Calculated properties

When double perovskite MoMgSr2O6 (space group I4/m) (element: Li) is calculated with DFT (r2SCAN), the average binding energy E_b of Li inserted into the lattice voids is 0.09 eV, the average Li insertion potential vs. Li metal is 0.09 V, the volumetric swelling on lithium uptake is 46.2 %, the lithium uptake in atoms per formula unit is 4 and the energy above the convex hull of competing phases when fully loaded with lithium is 294 meV atom⁻¹.